CuFeF6 [R-3] by r2SCANh -> heat of formation -2.25 eV atom⁻¹
orthorhombic AgK5O2I2 [Pbam, No. 55] by DFT (r2SCAN) -> heat of formation -1.36 eV atom⁻¹
hexagonal Pa-Ir-Al compound PaIrAl [P-62m, No. 189] by DFT (r2SCAN) -> heat of formation -0.96 eV atom⁻¹
orthorhombic barium copper tin selenide (BaCu2SnSe4) [Ama2, No. 40] by DFT (r2SCAN) -> heat of formation -0.88 eV atom⁻¹
orthorhombic scandium cobalt silicide (ScCoSi2) [Cmcm, No. 63] by DFT (r2SCAN) -> heat of formation -0.66 eV atom⁻¹
monoclinic FeO2H [Cc, No. 9] by r2SCAN+U -> heat of formation -1.33 eV atom⁻¹; vs measured: FeO2H (goethite, Pnma): formation enthalpy = -558.98 kJ/mol (298 K)
tetragonal rubidium copper zinc telluride (RbCuZnTe2) [I-4m2, No. 119] by HSEsol -> heat of formation -0.68 eV atom⁻¹
rhombohedral magnesium nickel fluoride (Mg3Ni2F12) [R3, No. 146] by r2SCAN+U -> heat of formation -2.87 eV atom⁻¹
monoclinic uranium copper antimonide (UCuSb2) [P21/m, No. 11] by DFT (r2SCAN) -> heat of formation -0.46 eV atom⁻¹
tetragonal neptunium rhodium antimonide (NpRh2Sb2) [I4/mmm, No. 139] by DFT-PBE -> heat of formation -0.31 eV atom⁻¹
EuRh4SbAs2 [P4/mmm] by DFT (r2SCAN) -> heat of formation -0.73 eV atom⁻¹
Rb2LiCuTe2 [P-4m2] by DFT-PBE -> heat of formation -0.78 eV atom⁻¹
Rb2Li5B7O14 [Ama2] by DFT (r2SCAN) -> heat of formation -2.53 eV atom⁻¹
HfTaCo2 [Fm-3m] by DFT (r2SCAN) -> heat of formation -0.27 eV atom⁻¹
tetragonal copper vanadium oxide (CuV2O6) [P4/mmm, No. 123] by DFT (r2SCAN) -> heat of formation -2.07 eV atom⁻¹
Ba2MnO3 [C2/c] by r2SCAN+U -> heat of formation -2.60 eV atom⁻¹
tetragonal sodium thallium telluride (NaTl3Te4) [I422, No. 97] by HSEsol -> heat of formation -0.37 eV atom⁻¹
tetragonal cerium cobalt germanide (CeCo2Ge2) [I4/mmm, No. 139] by DFT-PBE -> heat of formation -0.57 eV atom⁻¹
trigonal rubidium manganese rhenium chloride (RbMnReCl7) [P3m1, No. 156] by r2SCAN+U -> heat of formation -1.33 eV atom⁻¹
triclinic Ca2B2O5 [P-1, No. 2] by DFT (r2SCAN) -> heat of formation -3.06 eV atom⁻¹; vs measured: Ca2B2O5 (phase not stated): formation enthalpy = -651.6 kcal/mol (298 K)
monoclinic sodium lithium aluminum fluoride (NaLi2AlF6) [P21, No. 4], without spin polarization by r2SCAN+rVV10 -> heat of formation -3.49 eV atom⁻¹
orthorhombic La-Rh-In compound LaRhIn2 [Cmcm, No. 63] by DFT-PBE -> heat of formation -0.65 eV atom⁻¹
MnGeN2 [Pna21] by r2SCAN+rVV10 -> heat of formation -0.46 eV atom⁻¹
rhombohedral Ge [R-3m, No. 166] by DFT (r2SCAN) -> heat of formation 0.07 eV atom⁻¹
Ni2TeO6 [P42/mnm] by DFT (r2SCAN) -> heat of formation -1.05 eV atom⁻¹
rhombohedral Mg-Zr compound MgZr5 [R3m, No. 160] by DFT (r2SCAN) -> heat of formation 0.05 eV atom⁻¹
NaMo2O2(PO4)(P2O7) [P-1] by r2SCAN+U -> heat of formation -2.31 eV atom⁻¹
hexagonal Ni-Pt compound Ni3Pt [P63/mmc, No. 194] by DFT (r2SCAN) -> heat of formation -0.06 eV atom⁻¹
orthorhombic potassium yttrium copper sulfide (KY2CuS4) [Cmcm, No. 63] by DFT-PBE -> heat of formation -1.69 eV atom⁻¹
trigonal sodium uranium fluoride (Na2UF6) [P-31m, No. 162] by r2SCAN+U -> heat of formation -3.57 eV atom⁻¹
rhombohedral ordered Na0.25Li0.75F [R-3m, No. 166] by DFT (r2SCAN) -> heat of formation -3.08 eV atom⁻¹
Na2Mg3C9Cl8 [P-3m1] by r2SCAN+rVV10 -> heat of formation -1.27 eV atom⁻¹